Simulation summary

1. orthorhombic Y2Rh2PbSi (Imma, No. 74): PET-OMat-S (machine-learned potential) V/N 21.3 Å³/atom
2. trigonal RbMoTeO6 (P312, No. 149): LDA mean density of states in a window of roughly ±0.2 eV centred on E_F 0.214 states/eV per atom
3. rhombohedral CsLi2Sb (R-3m, No. 166): r2SCAN CBM effective mass 0.27 mₑ
4. orthorhombic HfMoCN (Pmn21, No. 31): LDA (remark: doubtful: it includes the strain energy of another functional's geometry) ΔH_f -0.73 eV/atom
5. BaNi3Ag2 (P6/mmm), on the lattice of BaPt3Ag2: PBEsol (remark: without LO-TO splitting) highest-frequency Γ mode without LO–TO splitting 166 cm⁻¹
6. LaCaCu2Ga2 (P-3m1): r2SCAN+D3(BJ)+SOC V/N 21.0 Å³/atom
7. tetragonal Rb2SF4Br2 (I4/mmm, No. 139): r2SCAN (remark: doubtful) CBM effective mass 0.51 mₑ
8. hexagonal MoVB4 (P6/mmm, No. 191): HSEsol+SOC mean density of states in a window of roughly ±0.2 eV centred on E_F 0.298 states/eV per atom
9. PdPtH6 (R-3), -1.6% biaxial strain in the (10-10) plane: LDA calculated VBM–CBM gap 0.00 eV
10. tetragonal ordered Sn0.3Si0.7 (I-4m2, No. 119), +1.5% uniaxial strain parallel to [110]: GFN1-xTB (tight binding) V/N 25.1 Å³/atom
11. cubic PdAl2 (Fm-3m, No. 225), strained +4.5% in shear between [110] and [001]: r2SCAN wavenumber of the lowest-lying optical phonon at the Brillouin zone centre (negative if imaginary) 233.8 cm⁻¹
12. monoclinic TlSbF6 (C2/m, No. 12), biaxially strained by +0.5% in the (001) plane: HSE06 calculated VBM–CBM gap 5.37 eV
13. monoclinic ordered LiAl0.5Ga0.5I4 (C2, No. 5): r2SCAN highest Gamma-point phonon wavenumber of the calculated cell 339.5 cm⁻¹, ΔH_mix relative to LiGaI4 (I-4) and LiAlI4 (I-4) 0.048 meV atom⁻¹
14. tetragonal ordered HgSn0.5Si0.5As2 (I-4, No. 82): PBEsol wavenumber of the lowest-lying optical phonon at the Brillouin zone centre (negative if imaginary) 23.09 cm⁻¹, lattice thermal conductivity at room temperature, averaged over x, y and z 1.254 W/mK, κ_L perpendicular to c at room temperature 1.363 W/mK, mean phonon thermal conductivity κ_ph at room temperature, excluding phonon-isotope scattering 1.260 W/mK
15. orthorhombic CaMg2CdO4 (Cmmm, No. 65): LDA (remark: doubtful: it includes the strain energy of another functional's geometry) ΔH_f -2.58 eV/atom
16. rhombohedral Sc2CdO4 (R3m, No. 160): AM05+U CBM effective mass 0.46 mₑ